Compound  System  Functional  Remark  Core-level B 1s binding-energy shift (relative to the perfect crystal) [eV]
h-BN  N-O pair (N_B–O_N), at the measured lattice, charge +1, atom: B with 1 O at 1.38 Å and 2 N at 1.43 to 1.46 Å, 1.4 Å from the defect  PBEsol ΔSCF on r2SCAN geometries  such values missed their lab check, which had only other elements  1.58